First-principles data

Q: What does r2SCAN+rVV10 with HSE06 band edges give for a LaN(100) [Fm-3m]/SrTiO3(100) [Pm-3m] heterostructure?
A: The hole barrier from LaN into SrTiO3 is 1.31 eV and the electron barrier from SrTiO3 into LaN is -1.39 eV.

Q: What does r2SCAN+rVV10 with HSE06 band edges give for a GeTe(100) [Fm-3m]/Cu2HgSiTe4(001) [I-42m] heterostructure?
A: The hole barrier from GeTe into Cu2HgSiTe4 is 0.315 eV and the electron barrier from Cu2HgSiTe4 into GeTe is -0.0973 eV.

Task: estimate the r2SCAN+rVV10 with HSE06 band edges result for a Pb2ZrTiO6(110) [I4mm] [perovskite (100)]/Bi2Al4O9(001) [Pbam] heterostructure.
Answer: hole barrier from Pb2ZrTiO6 into Bi2Al4O9 0.679 eV

Task: estimate the r2SCAN+rVV10 with HSE06 band edges result for an AlF3(0001) [R-3c]/BaMg2Bi2(0001) [P-3m1] heterostructure.
Answer: hole barrier from AlF3 into BaMg2Bi2 -8.73 eV and electron barrier from BaMg2Bi2 into AlF3 1.45 eV